{"formula": "FeBSe3", "sg": "P-1", "xc": "r2SCAN+rVV10", "ΔHf [eV atom⁻¹]": -0.22}
{"formula": "PdMn₃F₈", "sg": "P2", "xc": "r2SCAN+U", "V/N [A^3/atom]": 13.2}
{"formula": "BiIn₂BaSb", "sg": "P2/m", "case": "(111) facet", "xc": "r2SCAN+rVV10", "γ_surf [J m-2]": 0.44}
{"formula": "Cu₃Ag₂O₆", "sg": "P1̄", "xc": "r2SCAN", "D_calc [g cm⁻³]": 6.30, "formation energy with respect to competing phases [meV/atom]": 42, "cohesive energy [eV atom⁻¹]": 3.61, "electronic density of states at the Fermi level N(EF) [per eV per atom]": 0.48}
{"formula": "Cr₂AlFeO₆", "sg": "R3", "xc": "r2SCAN+U", "maximum local magnetic moment [Bohr magnetons]": 3.91, "net magnetization [T]": 0.00, "energetic preference for ferromagnetism over the lowest-lying alternative ordering [meV per magnetic atom]": -99.9}
{"formula": "CrZn₂O₄", "sg": "Fd3̄m", "xc": "r2SCAN+U", "V/N [A^3/atom]": 10.4}
{"formula": "BeCo₂", "sg": "Pnma", "case": "(100) facet", "xc": "r2SCAN", "remark": "perhaps lowered by a distortion", "γ_surf [J m-2]": 2.25}
{"formula": "ordered HgTe₀.₅Se₀.₅", "sg": "P2/m", "xc": "r2SCAN+rVV10", "computed Eg^dir [eV]": 0.40}
{"formula": "Ga₂Ti₂N", "sg": "Cm", "xc": "r2SCAN", "ΔHf [eV atom⁻¹]": -1.04}
{"formula": "PaAg₂Cs₂Te₄", "sg": "C222", "xc": "r2SCAN+rVV10", "bulk modulus B [GPa]": 21}
{"formula": "Co3NiAlSi3", "sg": "P1", "xc": "r2SCAN", "D_calc [g cm⁻³]": 6.62, "formation energy with respect to competing phases [meV/atom]": 20, "cohesive energy [eV atom⁻¹]": 5.06, "electronic density of states at the Fermi level N(EF) [per eV per atom]": 0.18}
{"formula": "Co₄Mg₃Ge₃", "sg": "P4/nmm", "xc": "r2SCAN", "remark": "the magnetic order is undecided", "maximum local magnetic moment [Bohr magnetons]": 2.13, "net magnetization [T]": 0.20, "magnitude of the spin polarization at the Fermi level [%]": 15, "energetic preference for ferromagnetism over the lowest-lying alternative ordering [meV per magnetic atom]": 1}